crystal & space group & case & method & static refractive index in the independent-particle approximation & independent-particle birefringence Δn in the long-wavelength limit \\
\hline
Ni7O8 & Fm-3m & gap: HSE06, wavelength: 589, thickness: 500 & r2SCAN+U with independent particles and HSE06's gap, at long wavelengths & 2.34 & 0.001 \\
tetragonal lithium metaborate & - & gap: G0W0, wavelength: 589, thickness: 500 & r2SCAN with independent particles and G0W0's gap, at long wavelengths & 1.60 & 0.007 \\
Cs₂LaIO₆ & Fm3̄m, #225 & gap: HSE06, wavelength: 589, thickness: 500 & r2SCAN+rVV10 with independent particles and HSE06's gap, at long wavelengths & 1.94 & 0.000 \\